crystal	space group	method	onset of direct absorption at 1 per μm [eV]	theoretical onset above band gap [eV]	onset of direct absorption at 10 per μm [eV]	direct absorption at 589 nm [per μm]	efficiency of an ideal solar cell 0.5 μm thick by direct absorption [%]
monoclinic C₁₄H₂₀ClN	P2₁	r2SCAN+rVV10 shifted to the HSE06 gap	5.27	0.13	5.34	0.00	0.0
orthorhombic NaFePO₄ (sodium iron phosphate)	Pnma	r2SCAN+U shifted to the HSE06 gap	4.28	0.21	6.43	0.00	0.0
orthorhombic RbLuZnSe₃	Cmcm	r2SCAN+rVV10 shifted to the HSE06 gap	3.26	0.17	3.84	0.00	2.3
monoclinic Rb₂ZnNp₃O₁₂	C2/m	r2SCAN shifted to the HSE06 gap	2.90	0.00	4.23	0.00	1.7
rhombohedral B₃N₃Cl₆	R3	r2SCAN+rVV10 shifted to the HSE06 gap	5.31	1.18	6.34	0.00	0.0
tetragonal NaPuF₄	P4/mmm	r2SCAN shifted to the HSE06 gap	4.19	0.68	6.12	0.00	0.1
orthorhombic KAgCO₃ (potassium silver carbonate)	Ibca	r2SCAN shifted to the HSE06 gap	4.72	0.93	4.91	0.00	0.0
GaICl	C2/m	r2SCAN+rVV10 shifted to the HSE06 gap	3.11	0.04	3.97	0.00	3.3
triclinic C₈H₁₂CuN₆O₄	P1̄	r2SCAN+rVV10 shifted to the HSE06 gap	3.68	0.16	3.73	0.00	0.6
Cm(OH)3	P63/m	r2SCAN shifted to the HSE06 gap	5.31	0.43	6.29	0.00	0.0
Tl2HfBr6	R-3	r2SCAN+rVV10 shifted to the HSE06 gap	4.13	0.07	4.44	0.00	0.0
rhombohedral NaSr₂InCl₆	R3	r2SCAN+rVV10 shifted to the HSE06 gap	4.41	0.01	4.71	0.00	0.0